Task: estimate the PBEsol result for Ni3PdH in Pm-3m, cubic.
Answer: formation energy 0.0 eV per atom

Q: What does r2SCAN give for SrMo2O5 in P-1, triclinic?
A: The formation energy is -2.5 eV per atom.

Task: estimate the r2SCAN result for Mo2SiO5 in R-3, rhombohedral.
Answer: formation energy -2.3 eV per atom

Q: What does r2SCAN give for NaCu2F6 in C2/m, monoclinic?
A: The formation energy is -2.1 eV per atom.

Q: What does r2SCAN give for Mn3Ni2Be20Al5 in I-4m2, tetragonal?
A: The formation energy is -0.2 eV per atom.

Q: What does r2SCAN+rVV10 give for HgGe2Bi2 in P21/m?
A: The formation energy is 0.1 eV per atom.

Q: What does r2SCAN+rVV10 give for Ag4Se in P-3m1, trigonal?
A: The formation energy is 0.1 eV per atom.

Q: What does r2SCAN give for YVCo3 in Pmmn, orthorhombic?
A: The formation energy is -0.1 eV per atom.